Computed values

atomic S on the Al-terminated γ-TiAl(110) surface, indices of the four-atom cell, 1.5 S atoms/nm², most stable site by rev-vdW-DF2 (remark: this method missed its lab check on pure metals) -> adsorption energy Ead of sulfur with μ_S = E(H₂S) − E(H₂) (gas-phase molecules, Ead < 0 exothermic) -2.30 eV
atomic C on the Si/Ti-terminated C54-TiSi2(131) surface, axes a < b < c, 1.4 C atoms/nm², most stable site by rev-vdW-DF2 (remark: this method missed its lab check on pure metals) -> energy change for decomposition of gaseous CH₄ into adsorbed C and 2 H₂(g) (negative if energy is released) 1.72 eV